Simulation summary

a-GaZnO (Ga:Zn = 5:1), Ga atom (bonded to 4 O; 3.97 Å from the defect) (the lower in coupling of 2 such) at an O vacancy (charge 0; the missing O was bonded to 3 Ga and 1 Zn; nearest metals Ga at 1.6 Å, Ga at 1.8 Å, Ga at 2.1 Å, Zn at 2.7 Å and Ga at 3.5 Å) by LAK on r²SCAN geometries (remark: such values missed their lab check; a learned potential made the glass) → quadrupole coupling C_Q of ⁷¹Ga 21.3 MHz
a-InGaO (In:Ga = 1:5), Ga atom (bonded to 4 O; 3.73 Å from the defect) at an O vacancy with one H 4.1 Å away (charge +1; as H on metal; the missing O was bonded to 3 Ga; the metals nearest to the vacant site are Ga at 2.2 Å, Ga at 2.6 Å, Ga at 2.9 Å, Ga at 3.1 Å and Ga at 3.1 Å) by LAK on r²SCAN geometries (remark: such values missed their lab check; a learned potential made the glass) → quadrupole coupling C_Q of ⁷¹Ga -18.2 MHz
In-Ga-Zn oxide (amorphous, 1:4:1 metal atomic ratio), Ga atom (bonded to 4 O; 2.93 Å from the defect) at an O vacancy holding two H (charge +2; as one H on metal and a hydroxyl; the missing O was bonded to 2 Ga and 1 Zn; nearest metals Ga at 1.9 Å, Ga at 2.2 Å, Zn at 2.6 Å, Ga at 3.0 Å and Ga at 3.6 Å) by LAK on r²SCAN geometries (remark: such values missed their lab check; a learned potential made the glass) → quadrupole coupling C_Q of ⁷¹Ga 20.7 MHz
a-InGaO (In:Ga = 1:2), Ga atom (bonded to 4 O; 3.87 Å from the defect) at interstitial H (charge -1; as a hydroxyl; nearest metals Ga at 2.3 Å, Ga at 2.4 Å, Ga at 2.6 Å, Ga at 3.0 Å and In at 3.3 Å) by LAK on r²SCAN geometries (remark: such values missed their lab check; a learned potential made the glass; metals trap two of the electrons, and in HSE06 such forms are almost never as stable as charge +1) → quadrupole coupling C_Q of ⁷¹Ga 9.4 MHz
non-crystalline Ga₂O₃, Ga atom (bonded to 4 O; 3.86 Å from the defect) at interstitial H (charge -1; as a hydroxyl; nearest metals Ga at 2.5 Å, Ga at 2.5 Å, Ga at 2.7 Å, Ga at 2.9 Å and Ga at 3.1 Å) by HSE06 on r²SCAN geometries (remark: such values missed their lab check; a learned potential made the glass; metals trap two of the electrons; the sign means little, as η is near 1) → quadrupole coupling C_Q of ⁷¹Ga -16.3 MHz
a-GaZnO (Ga:Zn = 2:1), Ga atom (bonded to 4 O at 1.83 to 1.88 Å) (the higher in coupling of 2 such), defect-free, quenched sample 8 by LAK on r²SCAN geometries (remark: such values missed their lab check; a learned potential made the glass) → quadrupole coupling C_Q of ⁷¹Ga 14.9 MHz